Calculated properties

Calculations on PbCdSn2Se3S (space group Cm) with LDA (remark: doubtful: the cell and its end members may not have kept one structure) yield a mixing enthalpy with respect to C2/m PbCdSn2Se4 and C2/m PbCdSn2S4 of 2.899 meV/atom.